Calculated properties

According to PET-OMat-S (machine-learned potential), InGaAlN3 in Pmm2 has a formation enthalpy of -0.59 eV per atom.
At the r²SCAN level, Ge5HfN8 in R-3m (remark: doubtful: two programs disagree under PBEsol) shows a formation enthalpy of -0.24 eV per atom.
At the HSE06 level, Ti5NbCN5 in P3m1 shows a formation enthalpy of -1.59 eV per atom.
According to PET-MAD-S 1.6 (machine-learned potential), Mg5Se2Te3 in R3m has a formation enthalpy of -1.22 eV per atom.